Crystal; Symmetry; System; Method; Remark; Highest phonon wavenumber at q = 0 (without LO–TO splitting) [cm^-1]
NaLiHfMoO6; R3; -; PET-MAD-S 1.6+D3(BJ) (machine-learned potential); without LO-TO splitting; 890
BNbC2; P3m1, no. 156; -; PET-OMat-S (machine-learned potential); without LO-TO splitting; 726
ZrNiSi2; Pmc21, no. 26; -; MACE-MPA-0 (machine-learned potential); without LO-TO splitting; 326
PdAg3; I4/mmm, no. 139; uniaxially strained by +3% along [001], zero transverse strain; GGA-PBE; without LO-TO splitting; 157
Fe2Pd3; I4/mmm, no. 139; -; EAM (force field); "doubtful: it relaxed to a cell whose proportions differ from the given one's by over 8%; without LO-TO splitting"; 233
Sr2TlAsI2; P-6m2, no. 187; under biaxial strain of +1.5% in the (0001) plane; PET-MAD-S 1.6 (machine-learned potential); without LO-TO splitting; 163
Li2TaNbO6; R-3, no. 148; -; SevenNet-l3i5 (machine-learned potential); without LO-TO splitting; 863
InGaN2; P3m1, no. 156; -; GFN1-xTB (tight binding); without LO-TO splitting; 465